1. Ru(C2H5)Cp(CO)2_ads → Ru(C2H4)Cp(CO)2_ads + H_ads on Ru(0001) precovered with 3.1 nm⁻² C2H5, periodic surface cell of 1.59 square nanometres: r²SCAN+rVV10//rev-vdW-DF2 (remark: the same calculation in rev-vdW-DF2 missed its lab check on clean surfaces' barriers; the barrier may be too high, as the path starts above the reactants' lowest state; any barrier to entering the layer is left out) ETS relative to the gas-phase reactant -2.06 eV
2. reaction MoH2(EtCp)2* → MoH2(cyclo[C(CH2CH2)CHCHCHCH])(EtCp)* + H* on Mo(110) precovered with 9.1 O per nm², periodic surface cell of 1.75 square nanometres: rev-vdW-DF2 (remark: this method missed its lab check on clean surfaces' barriers) ETS relative to the gas-phase reactant -2.56 eV, transition-state destabilization relative to the clean surface, both energies referenced to the gas (positive = less stable) 1.51 eV